Calculated properties

* Ga₂Te₅ [I4/m], +2.4% [001]/[110] shear strain: PET-MAD-S 1.6 (machine-learned potential) energy difference ΔE with respect to the unstrained lattice 0.920 meV per atom, shear stress 0.368 GPa
* MoPt₂ [Immm], +1.6% (100) biaxial strain: MEAM (force field) energy difference ΔE with respect to the unstrained lattice 8.803 meV per atom, direction-averaged in-plane stress σ_ip (positive for tension) 5.532 GPa
* cubic BAs [F4̄3m], +1.12% [110]/[001] shear strain: GAM energy difference ΔE with respect to the unstrained lattice 0.857 meV per atom, shear stress 1.775 GPa
* AlBP2 [P-4m2], -1.5% uniaxial strain along [110]: r²SCAN energy difference ΔE with respect to the unstrained lattice 1.594 meV per atom, uniaxial normal stress (compression negative) -2.081 GPa
* B₂PAs [Pmc2₁], -1.2% (001) biaxial strain: r²SCAN-L energy difference ΔE with respect to the unstrained lattice 5.164 meV per atom, direction-averaged in-plane stress σ_ip (positive for tension) -5.330 GPa
* Ga₆N₂P₃As [P3m1], +2% (0001) biaxial strain: MACE-MPA-0 (machine-learned potential) energy difference ΔE with respect to the unstrained lattice 6.824 meV per atom, direction-averaged in-plane stress σ_ip (positive for tension) 2.913 GPa
* Ru₄Al₃In₉ [P1], -1.2% (001) biaxial strain: SevenNet-l3i5 (machine-learned potential) energy difference ΔE with respect to the unstrained lattice 2.265 meV per atom, direction-averaged in-plane stress σ_ip (positive for tension) -1.428 GPa
* RbLiCl2 [P4/nmm], +2.4% uniaxial strain along [001], other dimensions held: PET-OMat-S (machine-learned potential) energy difference ΔE with respect to the unstrained lattice 1.554 meV per atom, uniaxial normal stress (compression negative) 0.722 GPa
* YGaH₆ [R3̄m], -1% (0001) biaxial strain: PET-OMAD-S (machine-learned potential) energy difference ΔE with respect to the unstrained lattice 0.838 meV per atom, direction-averaged in-plane stress σ_ip (positive for tension) -1.736 GPa
* Ti₄Ni₄In₂BiSb [I4̄], -1% (001) biaxial strain: CHGNet 0.3.0 (machine-learned potential) energy difference ΔE with respect to the unstrained lattice 2.298 meV per atom, direction-averaged in-plane stress σ_ip (positive for tension) -2.092 GPa
* CdHgZn₂Se₄ [P3m1], +2.25% [112̄0]/[11̄00] shear strain: r²SCAN energy difference ΔE with respect to the unstrained lattice 0.744 meV per atom, shear stress 0.410 GPa
* LaSc₅O₉ [Cm], -1.6% uniaxial deformation along [010]: PBEsol energy difference ΔE with respect to the unstrained lattice 2.078 meV per atom, uniaxial normal stress (compression negative) -3.568 GPa
* AgTlSe₂ [R3̄m], +2.4% (112̄0) biaxial strain: r²SCAN (remark: doubtful) energy difference ΔE with respect to the unstrained lattice 6.544 meV per atom
* MgCu2SiS4 [I-42m], +2.25% biaxial strain in the (001) plane: mBEEF energy difference ΔE with respect to the unstrained lattice 6.368 meV per atom, direction-averaged in-plane stress σ_ip (positive for tension) 2.566 GPa
* TaVTi₄Ga₂ [I4/mmm], -1% (001) biaxial strain: SevenNet-l3i5 (machine-learned potential) (remark: doubtful: it relaxed to a cell whose proportions differ from the given one's by over 8%) energy difference ΔE with respect to the unstrained lattice 0.335 meV per atom, direction-averaged in-plane stress σ_ip (positive for tension) -0.318 GPa
* TiRh3 [Pm-3m], -1.5% uniaxial strain along [111]: PET-MAD-S 1.6 (machine-learned potential) energy difference ΔE with respect to the unstrained lattice 4.050 meV per atom, uniaxial normal stress (compression negative) -6.211 GPa